Relaxed structures from a DFT study of H2O2 adsorbed on bare Cu(100)

They can include metastable forms and reference structures, such as a clean host or a free molecule. Learned potentials proposed many of the starting structures, and made any amorphous part.

A slab (Cu64H2O2), relaxed in r2SCAN+rVV10 with the first 32 atoms held:
68
Lattice="10.07 0 0 0 10.07 0 0 0 22" pbc="T T F"
Cu 1.259 1.259 5
Cu 3.776 1.259 5
Cu 6.294 1.259 5
Cu 8.811 1.259 5
Cu 1.259 3.776 5
Cu 3.776 3.776 5
Cu 6.294 3.776 5
Cu 8.811 3.776 5
Cu 1.259 6.294 5
Cu 3.776 6.294 5
Cu 6.294 6.294 5
Cu 8.811 6.294 5
Cu 1.259 8.811 5
Cu 3.776 8.811 5
Cu 6.294 8.811 5
Cu 8.811 8.811 5
Cu 0 0 6.78
Cu 2.518 0 6.78
Cu 5.035 0 6.78
Cu 7.553 0 6.78
Cu 0 2.518 6.78
Cu 2.518 2.518 6.78
Cu 5.035 2.518 6.78
Cu 7.553 2.518 6.78
Cu 0 5.035 6.78
Cu 2.518 5.035 6.78
Cu 5.035 5.035 6.78
Cu 7.553 5.035 6.78
Cu 0 7.553 6.78
Cu 2.518 7.553 6.78
Cu 5.035 7.553 6.78
Cu 7.553 7.553 6.78
Cu 1.26 1.261 8.576
Cu 3.775 1.262 8.576
Cu 6.292 1.258 8.573
Cu 8.815 1.258 8.573
Cu 1.261 3.775 8.576
Cu 3.774 3.775 8.575
Cu 6.29 3.775 8.567
Cu 8.816 3.777 8.57
Cu 1.26 6.29 8.569
Cu 3.775 6.291 8.569
Cu 6.304 6.306 8.589
Cu 8.803 6.303 8.587
Cu 1.26 8.816 8.569
Cu 3.777 8.814 8.572
Cu 6.303 8.803 8.594
Cu 8.801 8.803 8.591
Cu 5.033 0.001 10.308
Cu 7.554 0.028 10.311
Cu 2.518 2.518 10.316
Cu 5.037 2.521 10.312
Cu 7.553 2.52 10.31
Cu 10.068 2.519 10.312
Cu 2.519 5.038 10.314
Cu 5.04 5.037 10.307
Cu 7.549 5.007 10.299
Cu 10.069 5.038 10.309
Cu 5.007 7.548 10.307
Cu 0.028 7.552 10.301
Cu 2.515 7.552 10.31
Cu 0.001 10.068 10.308
Cu 2.517 10.069 10.311
Cu 7.558 7.56 10.392
H 6.148 6.24 12.397
O 7.595 7.473 12.531
H 8.367 6.94 12.788
O 6.505 6.737 13.167

A slab (Cu64H2O2), relaxed in r2SCAN+rVV10 with the first 32 atoms held:
68
Lattice="10.07 0 0 0 10.07 0 0 0 22" pbc="T T F"
Cu 1.259 1.259 5
Cu 3.776 1.259 5
Cu 6.294 1.259 5
Cu 8.811 1.259 5
Cu 1.259 3.776 5
Cu 3.776 3.776 5
Cu 6.294 3.776 5
Cu 8.811 3.776 5
Cu 1.259 6.294 5
Cu 3.776 6.294 5
Cu 6.294 6.294 5
Cu 8.811 6.294 5
Cu 1.259 8.811 5
Cu 3.776 8.811 5
Cu 6.294 8.811 5
Cu 8.811 8.811 5
Cu 0 0 6.78
Cu 2.518 0 6.78
Cu 5.035 0 6.78
Cu 7.553 0 6.78
Cu 0 2.518 6.78
Cu 2.518 2.518 6.78
Cu 5.035 2.518 6.78
Cu 7.553 2.518 6.78
Cu 0 5.035 6.78
Cu 2.518 5.035 6.78
Cu 5.035 5.035 6.78
Cu 7.553 5.035 6.78
Cu 0 7.553 6.78
Cu 2.518 7.553 6.78
Cu 5.035 7.553 6.78
Cu 7.553 7.553 6.78
Cu 6.294 1.264 8.521
Cu 1.259 3.779 8.546
Cu 1.259 1.256 8.559
Cu 3.786 1.26 8.576
Cu 8.802 1.26 8.576
Cu 3.804 3.778 8.604
Cu 6.294 3.777 8.605
Cu 8.784 3.778 8.605
Cu 1.259 6.302 8.566
Cu 3.789 6.276 8.585
Cu 6.294 6.279 8.585
Cu 8.799 6.276 8.585
Cu 1.259 8.806 8.566
Cu 3.778 8.823 8.581
Cu 6.294 8.824 8.579
Cu 8.81 8.823 8.581
Cu 0.014 0.001 10.305
Cu 2.504 0.001 10.305
Cu 0.022 2.525 10.297
Cu 2.496 2.525 10.297
Cu 0.026 5.033 10.303
Cu 2.492 5.033 10.303
Cu 0.003 7.552 10.311
Cu 2.515 7.552 10.311
Cu 5.02 7.578 10.29
Cu 7.568 7.578 10.29
Cu 4.976 2.509 10.353
Cu 7.612 2.509 10.353
Cu 4.96 5.042 10.428
Cu 7.628 5.042 10.428
Cu 5.005 10.04 10.351
Cu 7.583 10.04 10.351
O 6.294 1.344 11.485
O 6.294 5.136 11.834
H 6.294 1.325 12.452
H 6.294 4.396 12.451

A slab (Cu64H2O2), relaxed in r2SCAN+rVV10 with the first 32 atoms held:
68
Lattice="10.07 0 0 0 10.07 0 0 0 22" pbc="T T F"
Cu 1.259 1.259 5
Cu 3.776 1.259 5
Cu 6.294 1.259 5
Cu 8.811 1.259 5
Cu 1.259 3.776 5
Cu 3.776 3.776 5
Cu 6.294 3.776 5
Cu 8.811 3.776 5
Cu 1.259 6.294 5
Cu 3.776 6.294 5
Cu 6.294 6.294 5
Cu 8.811 6.294 5
Cu 1.259 8.811 5
Cu 3.776 8.811 5
Cu 6.294 8.811 5
Cu 8.811 8.811 5
Cu 0 0 6.78
Cu 2.518 0 6.78
Cu 5.035 0 6.78
Cu 7.553 0 6.78
Cu 0 2.518 6.78
Cu 2.518 2.518 6.78
Cu 5.035 2.518 6.78
Cu 7.553 2.518 6.78
Cu 0 5.035 6.78
Cu 2.518 5.035 6.78
Cu 5.035 5.035 6.78
Cu 7.553 5.035 6.78
Cu 0 7.553 6.78
Cu 2.518 7.553 6.78
Cu 5.035 7.553 6.78
Cu 7.553 7.553 6.78
Cu 6.298 1.259 8.547
Cu 3.783 6.294 8.522
Cu 1.25 1.259 8.569
Cu 3.77 1.259 8.556
Cu 8.82 1.259 8.567
Cu 1.272 3.779 8.582
Cu 3.779 3.789 8.58
Cu 6.293 3.804 8.602
Cu 8.793 3.788 8.586
Cu 1.277 6.294 8.578
Cu 6.29 6.294 8.587
Cu 8.795 6.294 8.586
Cu 1.272 8.809 8.582
Cu 3.779 8.799 8.58
Cu 6.293 8.784 8.602
Cu 8.793 8.8 8.586
Cu 2.517 0.015 10.305
Cu 5.038 0.025 10.294
Cu 7.552 0.024 10.303
Cu 2.517 2.503 10.305
Cu 5.038 2.492 10.294
Cu 7.552 2.494 10.303
Cu 10.066 2.52 10.316
Cu 0.025 5.027 10.293
Cu 0.024 7.561 10.293
Cu 10.066 10.068 10.316
Cu 2.486 5.004 10.358
Cu 5.034 4.975 10.356
Cu 7.589 4.968 10.417
Cu 2.486 7.584 10.358
Cu 5.034 7.613 10.356
Cu 7.589 7.62 10.417
O 3.88 6.294 11.461
O 7.141 6.294 11.782
H 3.967 6.294 12.424
H 7.75 6.295 12.53

A slab (Cu64H2O2), relaxed in r2SCAN+rVV10 with the first 32 atoms held:
68
Lattice="10.07 0 0 0 10.07 0 0 0 22" pbc="T T F"
Cu 1.259 1.259 5
Cu 3.776 1.259 5
Cu 6.294 1.259 5
Cu 8.811 1.259 5
Cu 1.259 3.776 5
Cu 3.776 3.776 5
Cu 6.294 3.776 5
Cu 8.811 3.776 5
Cu 1.259 6.294 5
Cu 3.776 6.294 5
Cu 6.294 6.294 5
Cu 8.811 6.294 5
Cu 1.259 8.811 5
Cu 3.776 8.811 5
Cu 6.294 8.811 5
Cu 8.811 8.811 5
Cu 0 0 6.78
Cu 2.518 0 6.78
Cu 5.035 0 6.78
Cu 7.553 0 6.78
Cu 0 2.518 6.78
Cu 2.518 2.518 6.78
Cu 5.035 2.518 6.78
Cu 7.553 2.518 6.78
Cu 0 5.035 6.78
Cu 2.518 5.035 6.78
Cu 5.035 5.035 6.78
Cu 7.553 5.035 6.78
Cu 0 7.553 6.78
Cu 2.518 7.553 6.78
Cu 5.035 7.553 6.78
Cu 7.553 7.553 6.78
Cu 1.259 6.295 8.549
Cu 1.259 1.257 8.575
Cu 3.758 1.261 8.554
Cu 6.294 1.262 8.552
Cu 8.83 1.261 8.554
Cu 1.259 3.768 8.56
Cu 3.787 3.794 8.582
Cu 6.294 3.789 8.573
Cu 8.802 3.794 8.582
Cu 3.814 6.297 8.614
Cu 6.294 6.296 8.61
Cu 8.774 6.297 8.614
Cu 1.259 8.819 8.561
Cu 3.787 8.793 8.583
Cu 6.294 8.793 8.577
Cu 8.801 8.793 8.583
Cu 5.024 0.045 10.275
Cu 7.564 0.045 10.275
Cu 0.004 2.519 10.307
Cu 2.514 2.519 10.307
Cu 5.021 2.475 10.285
Cu 7.567 2.475 10.285
Cu 0.026 5.037 10.296
Cu 2.492 5.037 10.296
Cu 0.026 7.549 10.3
Cu 2.492 7.549 10.3
Cu 0 10.066 10.308
Cu 2.518 10.066 10.308
Cu 4.965 4.986 10.406
Cu 7.623 4.986 10.407
Cu 4.965 7.619 10.428
Cu 7.623 7.619 10.428
O 6.294 4.902 11.788
O 6.294 7.602 11.866
H 6.294 5.768 12.237
H 6.294 8.402 12.404

A slab (Cu64H2O2), relaxed in rev-vdW-DF2 with the first 32 atoms held:
68
Lattice="10.204 0 0 0 10.204 0 0 0 22.2926" pbc="T T F"
Cu 1.276 1.276 5.067
Cu 3.826 1.276 5.067
Cu 6.378 1.276 5.067
Cu 8.928 1.276 5.067
Cu 1.276 3.826 5.067
Cu 3.826 3.826 5.067
Cu 6.378 3.826 5.067
Cu 8.928 3.826 5.067
Cu 1.276 6.378 5.067
Cu 3.826 6.378 5.067
Cu 6.378 6.378 5.067
Cu 8.928 6.378 5.067
Cu 1.276 8.928 5.067
Cu 3.826 8.928 5.067
Cu 6.378 8.928 5.067
Cu 8.928 8.928 5.067
Cu 0 0 6.87
Cu 2.551 0 6.87
Cu 5.102 0 6.87
Cu 7.653 0 6.87
Cu 0 2.551 6.87
Cu 2.551 2.551 6.87
Cu 5.102 2.551 6.87
Cu 7.653 2.551 6.87
Cu 0 5.102 6.87
Cu 2.551 5.102 6.87
Cu 5.102 5.102 6.87
Cu 7.653 5.102 6.87
Cu 0 7.653 6.87
Cu 2.551 7.653 6.87
Cu 5.102 7.653 6.87
Cu 7.653 7.653 6.87
Cu 1.292 1.256 8.708
Cu 3.805 1.258 8.687
Cu 6.387 1.284 8.661
Cu 8.931 1.284 8.676
Cu 1.267 3.818 8.661
Cu 3.848 3.845 8.687
Cu 6.362 3.846 8.708
Cu 8.926 3.819 8.676
Cu 1.295 6.398 8.689
Cu 3.83 6.394 8.715
Cu 6.362 6.369 8.694
Cu 8.924 6.369 8.664
Cu 1.291 8.937 8.694
Cu 3.823 8.912 8.716
Cu 6.358 8.908 8.689
Cu 8.934 8.938 8.664
Cu 5.147 0.032 10.412
Cu 7.651 0.003 10.432
Cu 10.162 0.01 10.428
Cu 5.097 2.526 10.432
Cu 7.651 2.546 10.444
Cu 0.002 2.556 10.444
Cu 2.556 2.576 10.432
Cu 0.002 5.1 10.432
Cu 2.506 5.071 10.412
Cu 7.695 5.092 10.428
Cu 10.164 7.64 10.414
Cu 7.694 7.666 10.414
Cu 2.502 7.597 10.538
Cu 5.151 7.709 10.538
Cu 2.571 0.076 10.569
Cu 5.082 5.026 10.569
O 5.157 6.389 11.981
O 2.496 8.918 11.981
H 4.357 6.385 12.537
H 3.297 8.922 12.537

A slab (Cu64H2O2), relaxed in vdW-DF2 with the first 32 atoms held:
68
Lattice="10.6168 0 0 0 10.6168 0 0 0 23.1946" pbc="T T F"
Cu 1.327 1.327 5.271
Cu 3.981 1.327 5.271
Cu 6.636 1.327 5.271
Cu 9.289 1.327 5.271
Cu 1.327 3.981 5.271
Cu 3.981 3.981 5.271
Cu 6.636 3.981 5.271
Cu 9.289 3.981 5.271
Cu 1.327 6.636 5.271
Cu 3.981 6.636 5.271
Cu 6.636 6.636 5.271
Cu 9.289 6.636 5.271
Cu 1.327 9.289 5.271
Cu 3.981 9.289 5.271
Cu 6.636 9.289 5.271
Cu 9.289 9.289 5.271
Cu 0 0 7.148
Cu 2.655 0 7.148
Cu 5.308 0 7.148
Cu 7.963 0 7.148
Cu 0 2.655 7.148
Cu 2.655 2.655 7.148
Cu 5.308 2.655 7.148
Cu 7.963 2.655 7.148
Cu 0 5.308 7.148
Cu 2.655 5.308 7.148
Cu 5.308 5.308 7.148
Cu 7.963 5.308 7.148
Cu 0 7.963 7.148
Cu 2.655 7.963 7.148
Cu 5.308 7.963 7.148
Cu 7.963 7.963 7.148
Cu 1.327 1.332 9.011
Cu 3.982 1.331 9.003
Cu 6.636 1.327 9.017
Cu 9.289 1.331 9.003
Cu 1.327 3.982 9.017
Cu 3.981 3.978 9.003
Cu 6.636 3.977 9.011
Cu 9.291 3.978 9.003
Cu 1.327 6.644 9.039
Cu 6.636 6.65 9.039
Cu 1.327 9.276 9.04
Cu 6.636 9.282 9.039
Cu 3.978 6.674 9.087
Cu 9.293 6.674 9.088
Cu 3.985 9.252 9.088
Cu 9.287 9.252 9.088
Cu 2.662 0.061 10.821
Cu 5.295 0.062 10.824
Cu 7.977 0.062 10.824
Cu 10.61 0.061 10.821
Cu 2.669 5.247 10.824
Cu 5.301 5.248 10.821
Cu 7.97 5.247 10.821
Cu 10.603 5.247 10.824
Cu 2.657 2.653 10.85
Cu 5.306 2.656 10.85
Cu 7.965 2.656 10.85
Cu 10.615 2.653 10.85
Cu 5.233 7.939 10.997
Cu 8.039 7.939 10.998
Cu 2.73 7.987 10.997
Cu 10.541 7.987 10.997
O 1.328 7.793 12.408
O 6.636 8.132 12.408
H 6.635 7.422 13.071
H 1.328 8.503 13.071

A slab (Cu64H2O2), relaxed in RPBE with the first 32 atoms held:
68
Lattice="10.3882 0 0 0 10.3882 0 0 0 22.6952" pbc="T T F"
Cu 1.299 1.299 5.158
Cu 3.895 1.299 5.158
Cu 6.493 1.299 5.158
Cu 9.089 1.299 5.158
Cu 1.299 3.895 5.158
Cu 3.895 3.895 5.158
Cu 6.493 3.895 5.158
Cu 9.089 3.895 5.158
Cu 1.299 6.493 5.158
Cu 3.895 6.493 5.158
Cu 6.493 6.493 5.158
Cu 9.089 6.493 5.158
Cu 1.299 9.089 5.158
Cu 3.895 9.089 5.158
Cu 6.493 9.089 5.158
Cu 9.089 9.089 5.158
Cu 0 0 6.994
Cu 2.598 0 6.994
Cu 5.194 0 6.994
Cu 7.792 0 6.994
Cu 0 2.598 6.994
Cu 2.598 2.598 6.994
Cu 5.194 2.598 6.994
Cu 7.792 2.598 6.994
Cu 0 5.194 6.994
Cu 2.598 5.194 6.994
Cu 5.194 5.194 6.994
Cu 7.792 5.194 6.994
Cu 0 7.792 6.994
Cu 2.598 7.792 6.994
Cu 5.194 7.792 6.994
Cu 7.792 7.792 6.994
Cu 1.299 1.3 8.821
Cu 3.897 1.301 8.816
Cu 6.493 1.297 8.827
Cu 9.089 1.301 8.816
Cu 1.299 3.897 8.827
Cu 3.895 3.894 8.816
Cu 6.493 3.894 8.821
Cu 9.091 3.893 8.816
Cu 1.3 6.5 8.846
Cu 6.492 6.507 8.845
Cu 1.299 9.076 8.845
Cu 6.492 9.083 8.847
Cu 3.893 6.528 8.886
Cu 9.093 6.528 8.885
Cu 3.899 9.055 8.886
Cu 9.087 9.055 8.885
Cu 2.602 0.049 10.59
Cu 5.181 0.049 10.595
Cu 10.383 0.046 10.589
Cu 7.804 0.05 10.594
Cu 0 2.593 10.613
Cu 2.598 2.595 10.613
Cu 5.194 2.6 10.613
Cu 7.792 2.601 10.613
Cu 2.61 5.146 10.595
Cu 5.19 5.146 10.59
Cu 7.797 5.148 10.589
Cu 10.376 5.144 10.594
Cu 2.634 7.806 10.755
Cu 5.157 7.777 10.755
Cu 7.827 7.781 10.752
Cu 10.353 7.802 10.752
O 1.296 7.665 12.22
O 6.495 7.919 12.221
H 6.503 7.124 12.781
H 1.288 8.459 12.781

A slab (Cu64H2O2), relaxed in rev-vdW-DF2 with the first 32 atoms held:
68
Lattice="10.204 0 0 0 10.204 0 0 0 22.2926" pbc="T T F"
Cu 1.276 1.276 5.067
Cu 3.826 1.276 5.067
Cu 6.378 1.276 5.067
Cu 8.928 1.276 5.067
Cu 1.276 3.826 5.067
Cu 3.826 3.826 5.067
Cu 6.378 3.826 5.067
Cu 8.928 3.826 5.067
Cu 1.276 6.378 5.067
Cu 3.826 6.378 5.067
Cu 6.378 6.378 5.067
Cu 8.928 6.378 5.067
Cu 1.276 8.928 5.067
Cu 3.826 8.928 5.067
Cu 6.378 8.928 5.067
Cu 8.928 8.928 5.067
Cu 0 0 6.87
Cu 2.551 0 6.87
Cu 5.102 0 6.87
Cu 7.653 0 6.87
Cu 0 2.551 6.87
Cu 2.551 2.551 6.87
Cu 5.102 2.551 6.87
Cu 7.653 2.551 6.87
Cu 0 5.102 6.87
Cu 2.551 5.102 6.87
Cu 5.102 5.102 6.87
Cu 7.653 5.102 6.87
Cu 0 7.653 6.87
Cu 2.551 7.653 6.87
Cu 5.102 7.653 6.87
Cu 7.653 7.653 6.87
Cu 1.267 1.267 8.71
Cu 3.822 1.281 8.666
Cu 6.392 1.261 8.692
Cu 8.937 1.26 8.69
Cu 1.281 3.822 8.666
Cu 3.835 3.835 8.71
Cu 6.369 3.842 8.69
Cu 8.914 3.841 8.693
Cu 1.261 6.392 8.692
Cu 3.842 6.369 8.69
Cu 6.385 6.385 8.65
Cu 8.915 6.391 8.704
Cu 1.26 8.937 8.69
Cu 3.841 8.914 8.693
Cu 6.391 8.915 8.704
Cu 8.921 8.921 8.65
Cu 2.576 0.001 10.445
Cu 5.09 0.012 10.435
Cu 5.101 2.526 10.445
Cu 0.001 2.576 10.445
Cu 7.653 2.551 10.436
Cu 0.012 5.09 10.435
Cu 2.526 5.102 10.445
Cu 2.551 7.653 10.436
Cu 0.049 0.048 10.503
Cu 7.624 0.046 10.496
Cu 2.551 2.551 10.457
Cu 5.054 5.054 10.503
Cu 7.683 5.056 10.495
Cu 0.046 7.624 10.496
Cu 5.056 7.683 10.496
Cu 7.653 7.653 10.498
O 6.34 6.341 11.633
O 8.965 8.966 11.633
H 6.32 6.321 12.61
H 8.984 8.987 12.61

A slab (Cu64H2O2), relaxed in vdW-DF2 with the first 32 atoms held:
68
Lattice="10.6168 0 0 0 10.6168 0 0 0 23.1946" pbc="T T F"
Cu 1.327 1.327 5.271
Cu 3.981 1.327 5.271
Cu 6.636 1.327 5.271
Cu 9.289 1.327 5.271
Cu 1.327 3.981 5.271
Cu 3.981 3.981 5.271
Cu 6.636 3.981 5.271
Cu 9.289 3.981 5.271
Cu 1.327 6.636 5.271
Cu 3.981 6.636 5.271
Cu 6.636 6.636 5.271
Cu 9.289 6.636 5.271
Cu 1.327 9.289 5.271
Cu 3.981 9.289 5.271
Cu 6.636 9.289 5.271
Cu 9.289 9.289 5.271
Cu 0 0 7.148
Cu 2.655 0 7.148
Cu 5.308 0 7.148
Cu 7.963 0 7.148
Cu 0 2.655 7.148
Cu 2.655 2.655 7.148
Cu 5.308 2.655 7.148
Cu 7.963 2.655 7.148
Cu 0 5.308 7.148
Cu 2.655 5.308 7.148
Cu 5.308 5.308 7.148
Cu 7.963 5.308 7.148
Cu 0 7.963 7.148
Cu 2.655 7.963 7.148
Cu 5.308 7.963 7.148
Cu 7.963 7.963 7.148
Cu 3.975 1.334 9.008
Cu 6.652 1.313 9.04
Cu 9.302 1.304 9.045
Cu 1.334 3.975 9.008
Cu 6.624 4.005 9.045
Cu 9.273 3.996 9.04
Cu 4.005 6.624 9.045
Cu 6.645 6.645 8.979
Cu 1.313 6.652 9.04
Cu 1.304 9.302 9.045
Cu 3.996 9.273 9.041
Cu 9.281 9.281 8.98
Cu 1.317 1.317 9.063
Cu 3.992 3.992 9.064
Cu 9.277 6.649 9.057
Cu 6.649 9.277 9.057
Cu 7.963 2.655 10.849
Cu 2.654 7.963 10.849
Cu 2.687 0.006 10.859
Cu 5.291 0.018 10.85
Cu 0.081 0.081 10.936
Cu 7.908 0.059 10.912
Cu 5.303 2.621 10.859
Cu 0.006 2.688 10.859
Cu 2.654 2.654 10.871
Cu 5.228 5.228 10.936
Cu 8.017 5.25 10.911
Cu 0.018 5.291 10.85
Cu 2.621 5.303 10.859
Cu 0.059 7.908 10.911
Cu 5.25 8.017 10.911
Cu 7.963 7.963 10.877
O 6.558 6.558 12.049
O 9.367 9.368 12.049
H 6.543 6.544 13.024
H 9.381 9.383 13.024

A slab (Cu64H2O2), relaxed in RPBE with the first 32 atoms held:
68
Lattice="10.3882 0 0 0 10.3882 0 0 0 22.6952" pbc="T T F"
Cu 1.299 1.299 5.158
Cu 3.895 1.299 5.158
Cu 6.493 1.299 5.158
Cu 9.089 1.299 5.158
Cu 1.299 3.895 5.158
Cu 3.895 3.895 5.158
Cu 6.493 3.895 5.158
Cu 9.089 3.895 5.158
Cu 1.299 6.493 5.158
Cu 3.895 6.493 5.158
Cu 6.493 6.493 5.158
Cu 9.089 6.493 5.158
Cu 1.299 9.089 5.158
Cu 3.895 9.089 5.158
Cu 6.493 9.089 5.158
Cu 9.089 9.089 5.158
Cu 0 0 6.994
Cu 2.598 0 6.994
Cu 5.194 0 6.994
Cu 7.792 0 6.994
Cu 0 2.598 6.994
Cu 2.598 2.598 6.994
Cu 5.194 2.598 6.994
Cu 7.792 2.598 6.994
Cu 0 5.194 6.994
Cu 2.598 5.194 6.994
Cu 5.194 5.194 6.994
Cu 7.792 5.194 6.994
Cu 0 7.792 6.994
Cu 2.598 7.792 6.994
Cu 5.194 7.792 6.994
Cu 7.792 7.792 6.994
Cu 3.89 1.304 8.82
Cu 6.509 1.283 8.846
Cu 9.1 1.281 8.845
Cu 1.304 3.89 8.82
Cu 6.483 3.913 8.845
Cu 9.074 3.911 8.847
Cu 1.283 6.509 8.846
Cu 3.913 6.483 8.845
Cu 6.501 6.501 8.804
Cu 1.281 9.1 8.845
Cu 3.911 9.074 8.847
Cu 9.082 9.082 8.804
Cu 1.288 1.288 8.867
Cu 3.907 3.907 8.867
Cu 9.074 6.509 8.861
Cu 6.509 9.074 8.861
Cu 2.625 0.001 10.62
Cu 5.183 0.012 10.609
Cu 0.001 2.625 10.62
Cu 2.597 2.597 10.634
Cu 5.193 2.57 10.62
Cu 7.791 2.597 10.608
Cu 0.012 5.183 10.609
Cu 2.57 5.193 10.62
Cu 2.597 7.791 10.608
Cu 0.048 0.048 10.69
Cu 7.762 0.044 10.674
Cu 5.146 5.146 10.69
Cu 7.821 5.15 10.673
Cu 0.044 7.762 10.673
Cu 5.15 7.821 10.673
Cu 7.792 7.791 10.684
O 6.44 6.441 11.862
O 9.142 9.143 11.862
H 6.417 6.418 12.836
H 9.164 9.166 12.836
